First-principles data

Q: What does r²SCAN+rVV10 give for cubic HfAg3LiTe4 [P-43m, No. 215]?
A: The formation energy is -0.5 eV atom⁻¹.

Q: What does DFT (r2SCAN) give for a neutral Sn vacancy in SnGeI4 [P2/m]?
A: The change in net spin moment caused by a single vacancy is 0.00 μB.